First-principles data

Compound	Space group	Functional	Calculated band gap [eV]	expt.
RhReAs$_2$Te$_2$	#18	r²SCAN+rVV10	0.10	-
Ga$_2$SnO$_4$	#40	HSE06	4.17	-
PtSiS	Pmn21	r2SCAN	0.70	-
SrBi2O6	P-31m	HSE06	2.77	optical gap = 2.0 eV (diffuse reflectance)
CsVNF3	R3m	HSE06	5.44	-
BaAgSb	P63/mmc	r²SCAN+rVV10	0.26	-
ZrNb$_2$O$_6$F$_2$	#35	HSE06	3.78	-
NaCuTiS$_3$	#62	HSE06	0.95	-
w-BN	#186	GW (G₀W₀@r²SCAN)	7.37	BN (hexagonal (α-BN), P63/mmc): band gap = 6.0 eV (approximate)
LaPS4	Pnnm	DD-r²SCANH with spin-orbit coupling	3.47	-
CaAlAcO$_4$	#107	r2SCAN	3.49	-
cotunnite-type PbBr$_2$	#62	HSE06	4.06	band gap = 4.23 eV (from exciton spectrum)
CsAc2CuTeSe3	Cmcm	HSE06	2.18	-
Ac2ZnGeO6	Fm-3m	r2SCAN	3.46	-
double perovskite Ba$_2$MgWO$_6$	-	HSE06	4.42	-
AgCu2VTe4	P-42m	HSE06	1.09	-